{"formula": "ZrSi₂S₆", "sg": "P2₁/c", "xc": "r2SCAN+rVV10", "crystallographic density Dx [g cm⁻³]": 2.70, "E_compound − E_competing phases [meV per atom]": 15, "cohesive energy [eV per atom]": 4.87}
{"formula": "TaFe₄P₂", "sg": "P4₂/mnm", "case": "(201) face", "xc": "r2SCAN", "surface energy σ [J m-2]": 1.66}
{"formula": "Ca₂SnS₄", "sg": "Pbam", "xc": "r2SCAN+rVV10", "formation energy [eV per atom]": -1.63}
{"formula": "CuZn3O3", "sg": "Pm", "xc": "r2SCAN", "net magnetization [μB per atom]": 0.00}
{"formula": "SrV₃Si₂", "sg": "C2/m", "xc": "r2SCAN", "net magnetization [μB per atom]": 0.01}
{"formula": "MnVO₂", "sg": "R3̄m", "xc": "r2SCAN+U", "net magnetization [μB per atom]": 0.00}
{"formula": "PbFe₄TeO₉", "sg": "Pmc2₁", "xc": "r2SCAN", "modulus of elasticity in shear [GPa]": 41, "Young's modulus of elasticity [GPa]": 105}
{"formula": "BiAlSe₂F₄", "sg": "C2/m", "xc": "r2SCAN+rVV10", "mean atomic volume [Å^3/atom]": 17.4}
{"formula": "NiSnTe", "sg": "P213", "xc": "r2SCAN", "crystallographic density Dx [g cm⁻³]": 8.03, "E_compound − E_competing phases [meV per atom]": 50, "cohesive energy [eV per atom]": 3.60, "DOS(EF) [per eV per atom]": 0.27}
{"formula": "CdFe₂OTe₃", "sg": "Pmc2₁", "xc": "r2SCAN", "mean atomic volume [Å^3/atom]": 31.1}
{"formula": "BaPtI₄", "sg": "I4/mcm", "xc": "r2SCAN", "net magnetization [μB per atom]": 0.00}
{"formula": "Gd₂PdAuSe₅", "sg": "P2₁/m", "xc": "r2SCAN+rVV10", "remark": "the magnetic order is undecided", "site magnetic moment (max.) [μ_B]": 7.01, "magnetization [T]": 0.00, "unsigned degree of spin polarisation at EF [%]": 0.00, "energetic preference for ferromagnetism over the lowest-lying alternative ordering [meV per magnetic atom]": -3}